Calculated properties

Crystal & System & Theory & Zero-point correction to E$_{a}$ from the adsorbed state [eV] & Zero-point vibrational contribution to the energy of the activated complex, relative to the separated reactants [eV] & Zero-point energy correction to the adsorption energy before reaction [eV] & Difference in zero-point energy between the product and the separated reactants (product minus reactants) [eV] \\
\hline
clean Si(001)-2×1 at an in-plane strain of −1.5% & reaction SiHCl3(g) → SiHCl2* + Cl* (dissociative adsorption; the two halves go to the two atoms of one dimer) at whichever two nearby dimer atoms give the lowest path (bare Si and bare Si), slab model with a 2.29 nm² lateral cell & r2SCAN+rVV10 & -0.01 & 0.00 & 0.01 & 0.03 \\